DFT results

Crystal	Space group	System	Method	Remark	Result
Ti6N5	#12	-	DFT (r2SCAN)	-	formation energy per atom -1.83 eV/atom
Nb2C	Fd-3m	(311) surface	DFT (r2SCAN)	-	work function Φ 3.95 eV
GdNiRh	#74	-	DFT (r2SCAN)	-	elongation of the Wulff shape 1; Wulff shape flatness 1.04; area fraction of the dominant facet family in the Wulff shape 22 %; area-weighted mean surface energy from the Wulff construction 1.651 J/m2; energy of formation for a particle 5 nanometres in size -0.357 eV/atom; equilibrium morphology sphericity 0.97
Ti6Ga2N	#123	(001) facet	DFT (r2SCAN)	-	surface energy σ 1.87 J/m2
AgZnGaTe3	C2221	(150) surface	r²SCAN+rVV10	-	surface energy σ 0.49 J/m2
Sc3MgIr4	#166	-	DFT (r2SCAN)	-	mass per unit volume 11.97 g/cm³; signed distance to the hull of all other phases (positive above) -1 meV/atom; cohesive energy 6.25 eV/atom; DOS at the Fermi level 0.36 per eV per atom
BaMg7Zn56O64	#8	-	DFT (r2SCAN)	-	net magnetic moment μ 0.00 μB per atom
A15 Nb3Au	-	(211) facet	DFT (r2SCAN)	on (211), next to Nb	ΔE‡_diss(CH4*, r²SCAN) 0.49 eV; dissociative adsorption barrier of gas-phase CH4 (r2SCAN) 0.165 eV; r2SCAN final-state (FS) energy of CH4 split into neighbouring adsorbates -0.93 eV; energy of the CH4 dissociation transition state with the r2SCAN functional 0.16 eV
BiWSbO6	C2	-	DFT (r2SCAN)	-	mass per unit volume 7.97 g/cm³; signed distance to the hull of all other phases (positive above) 13 meV/atom; cohesive energy 5.14 eV/atom
TmNb2Fe9	#166	-	DFT (r2SCAN)	-	volume 13.9 Å³ per atom
Hf2Ir	#227	(111) facet	DFT (r2SCAN)	-	surface energy σ 1.97 J/m2
BaGa2Se4	#66	-	DFT (r2SCAN)	-	net magnetic moment μ 0.00 μB per atom
K3BrCl2	P-3m1	-	DFT (r2SCAN)	-	net magnetic moment μ 0.00 μB per atom
SrPt3ZnB	#191	-	DFT (r2SCAN)	-	modulus of rigidity 67 GPa; elastic modulus 176 GPa
CdZr6N4	#63	-	DFT (PBEsol)	-	mass per unit volume 7.48 g/cm³; signed distance to the hull of all other phases (positive above) 57 meV/atom; DOS at the Fermi level 0.37 per eV per atom
Mg7CdIn8Se16S4	P3m1	-	HSE06+D3	-	formation energy per atom -0.98 eV/atom
Zn2SiO4-III	Pnma	-	DFT (r2SCAN)	-	surface oxygen vacancy formation energy 4.21 eV
CdAlSbS	R3m	Ti on Cd's site	the study of a defect in HSE06 (with r²SCAN+rVV10's lattice and size correction)	-	depth of the defect donor level from the conduction band edge (HSE06 hybrid functional) 0.82 eV; depth of the deepest CTL from the closest band edge (HSE06 hybrid functional) 0.27 eV
SrCd2Cl6	#60	-	r²SCAN+rVV10	-	formation energy per atom -1.91 eV/atom
olivine-type Mg2SiS4	-	(100) facet	the study of adsorption in HSE06 (starting from r²SCAN's structures)	-	energy of hydrogen adsorption with the Heyd–Scuseria–Ernzerhof (HSE06) functional 2.21 eV
Mg2NbN3	P21/c	-	DFT (r2SCAN)	-	net magnetic moment μ 0.00 μB per atom
kyanite (Al2SiO5)	-	-	DFT (r2SCAN)	-	net magnetic moment μ 0.00 μB per atom
Tl3ScSe3	#11	V_Se⁰	DFT (r2SCAN)	-	total magnetic moment difference (cell with one vacancy minus perfect cell) 0.00 Bohr magnetons
Ta5Ge	#65	-	DFT (r2SCAN)	-	modulus of rigidity 64 GPa; elastic modulus 175 GPa
Ho5CoSb2	#62	-	r²SCAN+rVV10	-	modulus of rigidity 39 GPa; elastic modulus 99 GPa
Sr2IrO3	#71	-	DFT (r2SCAN)	-	mass per unit volume 7.59 g/cm³; signed distance to the hull of all other phases (positive above) 97 meV/atom; cohesive energy 5.40 eV/atom; DOS at the Fermi level 0.25 per eV per atom
Rh16NbW7O48	#69	(010) facet	DFT (r2SCAN)	-	surface energy σ 1.30 J/m2
LaNiRuGe2	I-4m2	(001) surface	RPA, on RPBE's structures	-	CO adsorption energy (RPA) -0.42 eV
Y2NiZn	#11	-	DFT (r2SCAN)	-	formation energy per atom -0.35 eV/atom
Bi3In4S10	#2	-	r²SCAN+rVV10	-	modulus of rigidity 26 GPa; elastic modulus 68 GPa
C6H9AsO6	#161	-	DFT (r2SCAN)	-	modulus of rigidity 3 GPa; elastic modulus 8 GPa
Be2SnSiAs4	#82	-	hybrid DFT (HSE06)	-	calculated minimum vertical gap between the valence and conduction bands 1.69 eV; calculated E_g (with SOC) 1.20 eV